SnSiO₄ (Cmmm, no. 65), constrained to the SnGeO₄ lattice; DFT-r2SCAN; Hill-averaged shear modulus GH: 111.5 GPa; polycrystalline Young's modulus (Hill): 275.6 GPa; Voigt-Reuss-Hill Poisson ratio ν_VRH: 0.236; aggregate compressional wave velocity VP: 7.698 km/s; transverse sound velocity vt of the polycrystalline aggregate: 4.526 km/s
wurtzite AlAs (P6₃mc, no. 186), constrained to the GaAs lattice; GFN1-xTB (tight binding); Hill-averaged shear modulus GH: 25.59 GPa; polycrystalline Young's modulus (Hill): 61.42 GPa; stiffness matrix element C11: 71.12 GPa; stiffness matrix element C12: 19.25 GPa; stiffness matrix element C13: 9.87 GPa; stiffness matrix element C33: 87.39 GPa; vs lab value: unstrained AlAs (F-43m): shear modulus 44 GPa, Young's modulus 116 GPa
CuCl₂, 2D form; DFT-PBE; EA: 6.38 eV
Hf3ZrS3Se5 (P3m1), +3.6% biaxial strain in the (0001) plane, other dimensions held; PBE+D3(BJ); average electron effective mass: 0.59 m_e